Simulation summary

the Y3ScAl4(110) surface (P4/mmm) (film thickness 4.9 Å) was studied in AM05, where its work function equals 2.49 eV. CdHg2SeTe2 (C2) was studied in PET-OMAD-S (machine-learned potential), where its volume equals 28.7 A^3/atom. Within vdW-DF2, Pd substituting for Co in SrLaCoH6 (F-43m) (1 in 8) is found to have a density of states within about 0.4 eV of the Fermi energy of 0.256 states/eV per atom, a spin polarization around the Fermi energy of 24.18 %, a total magnetization of the cell of 10.65 Bohr magnetons and a maximum site-projected spin moment of 1.170 Bohr magnetons. Pb at the Al position (Pb_{Al}) (site 3 of 5) in Ba2Al7Ge (P-4m2) (substituted fraction x = 1/28) was studied in PBEsol, where its density of states within about 0.4 eV of the Fermi energy equals 0.297 states/eV per atom.